PBE gives NaNbSe2 (P63/mmc) (+2.4% biaxial strain in the (0001) plane, other dimensions held) a CBM effective mass of 0.57 m_e.
mBJ predicts that AgNO3 (R-3c) has a CBM effective mass of 4.24 m_e.
PBE predicts that Pb3SnTi2O9 (Pmm2) (+3.6% biaxial strain parallel to (010), zero out-of-plane strain) has a CBM effective mass of 0.98 m_e.
LDA gives ScCl3 (R-3) (+4.5% biaxial strain parallel to (0001), zero out-of-plane strain) a CBM effective mass of 5.86 m_e.
PBE gives ordered Hf0.5Zr0.5GeO4 (I-4) a CBM effective mass of 0.82 m_e.
LDA gives NaBiF4 (R-3m) (remark: doubtful) a CBM effective mass of 1.38 m_e.
r2SCAN gives beta-tridymite SiO2 (P63/mmc) (ε_biax = -0.8% in the (10-10) plane) a CBM effective mass of 0.61 m_e. Experiment gives SiO2 (amorphous) an electron mass of 0.5 m_e (film, tunnelling effective mass, thermally grown thin oxide, Fowler-Nordheim tunnelling).
PBEsol gives Pb2TiSnO6 (Pmm2) a CBM effective mass of 0.60 m_e.